Si(001)-(2×1):H surface, apart from the reacting sites, reaction Si3H8(g) → SiH(SiH3)2* + H* (dissociative adsorption) at the two atoms of one dimer (bare Si and bare Si), surface supercell of 2.36 nm² | r²SCAN+rVV10 (remark: not checked against measurements) | adsorption energy before reaction (negative if bound) -0.60 eV | reaction energy (from the separated reactants to the product) -2.69 eV
α-cristobalite SiO2(101) with 4.9 Q3 silanols per nm², etch step H(g) → H (on its neighbour O), with none of the surface's bonds parted (the first reaction of H• near the Si-O back bond of (*O)2(*S)SiF; S in place of one of the site's O neighbours), cell area 1.63 nm² | ωB97M-V//r²SCAN+rVV10 (remark: not checked against measurements) | adsorption energy before reaction (negative if bound) 0.04 eV | reaction energy (from the separated reactants to the product) 0.89 eV